First-principles data

- A-La2O3, Bi_{La}, charge +1, spin 1/2, about C3v symmetry, nucleus: La with 7 O at 2.38 to 2.75 Å, 5.32 Å from the atom with the most spin, mean of 3 alike: r2SCAN on HSE06 geometries (remark: this charge is never the stable one; the isotropic part lacks core polarization) ¹³⁹La Fermi contact hyperfine coupling 13.8 MHz, axial component T of the ¹³⁹La A-tensor (A∥ = a_iso + 2T) 4.98 MHz